Calculated properties

1. monoclinic HfZrTa2Se8 (hafnium zirconium tantalum selenide) [P2/m, No. 10]: r2SCAN+D3(BJ) distance from zirconium to the closest atom in its first coordination shell 2.668 angstrom, maximum first-shell Zr–neighbour separation r_max 2.678 angstrom